Computed values

Calculations on SiHF3* → SiF3* + H* on Rh(100) with harmonic transition-state theory on r²SCAN+rVV10//rev-vdW-DF2 (remark: the same calculation in rev-vdW-DF2 missed its lab check on barriers; it probably has a faster way to split; no saddle was found on the path) yield a lg(k_fwd/s⁻¹) at 200 °C of 12.0, a lg(k_fwd/s⁻¹) at 300 °C of 12.2, a lg(k_fwd/s⁻¹) at 400 °C of 12.4, a log10 of the reverse rate constant in s⁻¹ at 300 °C, per site at unit coverages of -1.8 and a log10 of the fraction of gas-phase collisions with the surface that lead to reaction at 300 °C of -0.4.
With harmonic transition-state theory on r²SCAN+rVV10//rev-vdW-DF2, we obtain for the reaction Ru(acac)2(CO)2* → Ru(acac)2(CO)* + CO* on Ru(0001) precovered with 4.4 C2H5 per nm² (1.59 nm² cell, acac: acetylacetonate) (remark: the same calculation in rev-vdW-DF2 missed its lab check on clean surfaces' barriers; the layer rearranges into a higher form than its reference, and a lower one may exist; the search may have missed a lower arrangement of the layer; may be too fast, as any rise to the separated fragments isn't counted) a lg(k_fwd/s⁻¹) at 200 °C of 8.3, a lg(k_fwd/s⁻¹) at 300 °C of 9.1 and a lg(k_fwd/s⁻¹) at 400 °C of 9.7.